Simulation summary

According to r2SCAN, La<sub>2</sub>CuSn<sub>3</sub> (space group Fmmm, no. 69) has a mean Bader effective charge Q<sub>B</sub> of La of 1.44 e, a mean Bader effective charge Q<sub>B</sub> of Cu of -0.48 e and a mean Bader effective charge Q<sub>B</sub> of Sn of -0.80 e. At the r2SCAN level, Cu<sub>8</sub>Ga<sub>2</sub>Al (space group C2/m, no. 12) shows a mean Bader effective charge Q<sub>B</sub> of Cu of -0.25 e, a mean Bader effective charge Q<sub>B</sub> of Ga of 0.19 e and a mean Bader effective charge Q<sub>B</sub> of Al of 1.63 e. According to r2SCAN, Sc<sub>3</sub>Ni<sub>2</sub>Ge<sub>4</sub> (space group C2/m, no. 12) has a mean Bader effective charge Q<sub>B</sub> of Sc of 1.54 e, a mean Bader effective charge Q<sub>B</sub> of Ni of -0.48 e and a mean Bader effective charge Q<sub>B</sub> of Ge of -0.92 e. At the r2SCAN level, NaHg<sub>2</sub>O<sub>2</sub>Cl (space group P6<sub>2</sub>22, no. 180) shows a mean Bader effective charge Q<sub>B</sub> of Na of 0.89 e, a mean Bader effective charge Q<sub>B</sub> of Hg of 0.93 e, a mean Bader effective charge Q<sub>B</sub> of O of -1.02 e and a mean Bader effective charge Q<sub>B</sub> of Cl of -0.72 e.